monoclinic In2Se5 (40-1) (space group C2/m, #12), Se-terminated, with Se and In beneath, from the bulk band edges | r2SCAN+rVV10 | electron affinity (EA) 4.74 eV
BaBPO5 (space group P3221), (11-20) surface, ending in 2 O over BaP, 2 O and 2 B, from the bulk band edges | r2SCAN | electron affinity (EA) 0.61 eV
monoclinic BaV3O8 (100) (space group P21/m, #11), terminated by 2 O, with O beneath, from the bulk band edges | r2SCAN+U | electron affinity (EA) 5.49 eV
tetragonal Sr3Ga2O6 (001) (space group I4/mmm, #139), O-terminated, with Sr beneath, from the bulk band edges | r2SCAN | electron affinity (EA) 2.48 eV
monoclinic Ba2TaN3 (001) (space group C2/c, #15), N-terminated, with Ba beneath, from the bulk band edges | r2SCAN | electron affinity (EA) 1.58 eV
Mn2TiO6 (space group P-31m), (10-11) surface, ending in O over O and Mn, from the bulk band edges | HSE06 | electron affinity (EA) 5.44 eV
hexagonal Na3Ca3InP4 (21-30) (space group P63mc, #186), terminated by Na (out of NaCa), with Ca, Na (out of NaInP), P, P, NaCa, P, InP (out of NaInP), Ca (out of NaCa) and NaCa beneath, from the bulk band edges | HSE06 | electron affinity (EA) 1.16 eV
monoclinic KGaCr2O8 (11-2) (space group C2/m, #12), O-terminated, with O and 2 O beneath, from the bulk band edges | HSE06 | electron affinity (EA) 5.19 eV
orthorhombic CdZnSe2 (015) (space group Pnma, #62), CdSe-terminated, with Se beneath, from the bulk band edges | HSE06 | electron affinity (EA) 4.10 eV
SrMgO2 (space group Pnma), (101) surface, ending in Mg over O, from the bulk band edges | r2SCAN | electron affinity (EA) -0.05 eV
cubic CuIn5S8 (110) (space group F-43m, #216), terminated by half a layer of In2S4, with CuIn3S4 beneath, from the bulk band edges | r2SCAN | electron affinity (EA) 5.38 eV
monoclinic Rb3SmP2S8 (10-2) (space group P21, #4), S-terminated, with 2 S beneath, from the bulk band edges | r2SCAN+rVV10 (remark: 4f levels left out) | electron affinity (EA) 2.74 eV